| formula | symmetry | case | theory | remark | result | experiment |
|---|---|---|---|---|---|---|
| CoNi2Al3 | P-3m1, No. 164 | - | LDA | - | mean density of states in a window of roughly ±0.2 eV centred on EF 0.619 states/eV per atom | - |
| CaScNi2Al4 | Amm2, No. 38 | using the YScNi2Al4 cell parameters | r2SCAN | - | mean density of states in a window of roughly ±0.2 eV centred on EF 0.477 states/eV per atom | - |
| SrMgAg5 | I-4m2, No. 119 | uniaxially strained by +1.5% along [001] | HSE06 | - | mean density of states in a window of roughly ±0.2 eV centred on EF 0.376 states/eV per atom; strain-induced change in total energy 1.176 meV per atom; applied uniaxial stress (σ > 0 for tension) 1.078 GPa | - |
| V2MoS5Te | P3m1, No. 156 | using the W2MoS5Te cell parameters | r2SCAN+D3(BJ) | - | mean density of states in a window of roughly ±0.2 eV centred on EF 0.246 states/eV per atom; spin polarization near the Fermi level -70.28 %; largest local spin magnetic moment μ_spin 0.985 μB | - |
| Ta2Ru3In | P4/mmm, No. 123 | - | PBEsol | - | mean density of states in a window of roughly ±0.2 eV centred on EF 0.649 states/eV per atom; direction-averaged Drude plasma frequency 3.401 eV; intraband plasma frequency ωp (E ∥ ab) 4.110 eV; c-axis Drude plasma frequency 0.951 eV; directionally averaged resistivity–mean free path product 16.40 10⁻¹⁶ Ω m²; ab-plane ρ × λ 11.25 10⁻¹⁶ Ω m² | - |
| Ru2Ir | P6_3/mmc, No. 194 | - | optB88-vdW | - | mean density of states in a window of roughly ±0.2 eV centred on EF 0.814 states/eV per atom | - |
| Mn2Fe2PdPt | P2/m, No. 10 | using the Mn2Fe2PdNi cell parameters | r2SCAN | - | mean density of states in a window of roughly ±0.2 eV centred on EF 0.623 states/eV per atom; spin polarization near the Fermi level -47.98 %; largest local spin magnetic moment μ_spin 3.644 μB | - |
| AuGa | P-6m2 | - | r2SCAN | - | mean density of states in a window of roughly ±0.2 eV centred on EF 0.276 states/eV per atom; mean carrier speed at the Fermi energy 11.77 10⁵ m/s | - |
| VAgZn2 | P4/mmm, No. 123 | using the VAgAl2 cell parameters | PBEsol | - | mean density of states in a window of roughly ±0.2 eV centred on EF 0.604 states/eV per atom; mean carrier speed at the Fermi energy 3.992 10⁵ m/s; direction-averaged Drude plasma frequency 4.680 eV; intraband plasma frequency ωp (E ∥ ab) 4.963 eV; c-axis Drude plasma frequency 4.055 eV; directionally averaged resistivity–mean free path product 11.53 10⁻¹⁶ Ω m² | - |
| VCrB2 | Amm2 | at 5 GPa | LDA | - | mean density of states in a window of roughly ±0.2 eV centred on EF 0.549 states/eV per atom; mean carrier speed at the Fermi energy 3.525 10⁵ m/s | - |
| CaPtSn2Si | I4mm, No. 107 | - | PBEsol | - | mean density of states in a window of roughly ±0.2 eV centred on EF 0.265 states/eV per atom; polycrystalline shear modulus in the Voigt-Reuss-Hill approximation 25.57 GPa; E_Hill 69.47 GPa; elastic tensor component C11 109.2 GPa; elastic tensor component C12 58.99 GPa; elastic tensor component C13 71.28 GPa | - |
| RhPtAl2 | P4/mmm | - | optPBE-vdW | - | mean density of states in a window of roughly ±0.2 eV centred on EF 0.284 states/eV per atom; mean carrier speed at the Fermi energy 8.088 10⁵ m/s | - |
| ScAuSn | P63mc | - | HSE06 | - | mean density of states in a window of roughly ±0.2 eV centred on EF 0.150 states/eV per atom | - |
| BaAuIn | P-6m2, No. 187 | using the BaPdIn cell parameters | LDA | - | mean density of states in a window of roughly ±0.2 eV centred on EF 0.585 states/eV per atom; mean carrier speed at the Fermi energy 5.834 10⁵ m/s | - |
| NiCo | Pm-3m | - | r2SCAN | - | mean density of states in a window of roughly ±0.2 eV centred on EF 1.098 states/eV per atom; mean carrier speed at the Fermi energy 3.758 10⁵ m/s; spin polarization near the Fermi level -73.32 %; largest local spin magnetic moment μ_spin 2.027 μB | NiCo (Fm-3m): ordered moment = 1.8 μB (for Co, neutron diffraction) |
| TaAlC2 | P4/mmm, No. 123 | - | LDA | - | mean density of states in a window of roughly ±0.2 eV centred on EF 0.220 states/eV per atom; mean carrier speed at the Fermi energy 5.120 10⁵ m/s | - |
| Ti2H | C2/m, No. 12 | - | N12 | - | mean density of states in a window of roughly ±0.2 eV centred on EF 1.154 states/eV per atom; mean carrier speed at the Fermi energy 3.136 10⁵ m/s | - |
| LaMo2Si2C | P4/mmm, No. 123 | - | PBEsol | - | mean density of states in a window of roughly ±0.2 eV centred on EF 0.486 states/eV per atom; polycrystalline shear modulus in the Voigt-Reuss-Hill approximation 109.8 GPa; E_Hill 273.8 GPa; elastic tensor component C11 405.7 GPa; elastic tensor component C12 91.08 GPa; elastic tensor component C13 85.79 GPa | - |
| TiNbNi | I4mm | - | r2SCAN+rVV10 | - | mean density of states in a window of roughly ±0.2 eV centred on EF 0.715 states/eV per atom; mean carrier speed at the Fermi energy 3.343 10⁵ m/s; direction-averaged Drude plasma frequency 4.075 eV; intraband plasma frequency ωp (E ∥ ab) 4.122 eV; c-axis Drude plasma frequency 3.978 eV; directionally averaged resistivity–mean free path product 12.30 10⁻¹⁶ Ω m² | - |
| Hf4Cr | I4/m | - | HSE06 | - | mean density of states in a window of roughly ±0.2 eV centred on EF 0.645 states/eV per atom; polycrystalline shear modulus in the Voigt-Reuss-Hill approximation 51.33 GPa; E_Hill 133.6 GPa; elastic tensor component C11 179.9 GPa; elastic tensor component C12 79.56 GPa; elastic tensor component C13 62.39 GPa | - |
| gamma'-MoC | - | P = 12 GPa | PBEsol | - | mean density of states in a window of roughly ±0.2 eV centred on EF 0.338 states/eV per atom | - |
| Y3SbTe2 | P-3m1, No. 164 | using the In3SbTe2 cell parameters | HSE06 | - | mean density of states in a window of roughly ±0.2 eV centred on EF 0.399 states/eV per atom | - |
| PdAuIn2 | P4/mmm | at 15 GPa | r2SCAN | - | mean density of states in a window of roughly ±0.2 eV centred on EF 0.235 states/eV per atom; mean carrier speed at the Fermi energy 11.80 10⁵ m/s | - |
| SrPbCu2Sb2 | P-3m1 | - | r2SCAN | - | mean density of states in a window of roughly ±0.2 eV centred on EF 0.151 states/eV per atom | - |
| YScGa2N4 | P4/mmm, No. 123 | - | PBEsol | - | mean density of states in a window of roughly ±0.2 eV centred on EF 0.118 states/eV per atom; polycrystalline shear modulus in the Voigt-Reuss-Hill approximation 120.0 GPa; E_Hill 295.9 GPa; elastic tensor component C11 327.8 GPa; elastic tensor component C12 108.8 GPa; elastic tensor component C13 120.5 GPa | - |
| NiLi3 | P4/mmm | - | HSE06 | doubtful: it relaxed to a cell whose proportions differ from the given one's by over 8% | mean density of states in a window of roughly ±0.2 eV centred on EF 0.374 states/eV per atom; mean carrier speed at the Fermi energy 7.645 10⁵ m/s; polycrystalline shear modulus in the Voigt-Reuss-Hill approximation 9.00 GPa; E_Hill 24.26 GPa; elastic tensor component C11 47.34 GPa; elastic tensor component C12 7.48 GPa | - |
| Ti2Ni | I4/mmm, No. 139 | using the Ti2Pd cell parameters | PBEsol | - | mean density of states in a window of roughly ±0.2 eV centred on EF 0.851 states/eV per atom; mean carrier speed at the Fermi energy 3.122 10⁵ m/s | - |
| VMo2S5Se | P3m1, No. 156 | - | r2SCAN | - | mean density of states in a window of roughly ±0.2 eV centred on EF 0.133 states/eV per atom; spin polarization near the Fermi level -62.35 %; largest local spin magnetic moment μ_spin 0.944 μB | - |
| RhPt3 | Pm-3m | - | WC | - | mean density of states in a window of roughly ±0.2 eV centred on EF 1.837 states/eV per atom | - |
| Mo3Au2 | I4/mmm, No. 139 | using the Ta3Au2 cell parameters | r2SCAN | - | mean density of states in a window of roughly ±0.2 eV centred on EF 0.638 states/eV per atom | - |
| LaOsH6 | R-3m | - | r2SCAN | - | mean density of states in a window of roughly ±0.2 eV centred on EF 0.127 states/eV per atom; spin polarization near the Fermi level -90.21 % | - |
| Si9C | R3m | - | r2SCAN | - | mean density of states in a window of roughly ±0.2 eV centred on EF 0.031 states/eV per atom | - |